First-principles data

1. Ga4SnSe7 (gallium tin selenide) (Pc): HSE06, corrected for spin-orbit coupling E_form -0.67 eV atom⁻¹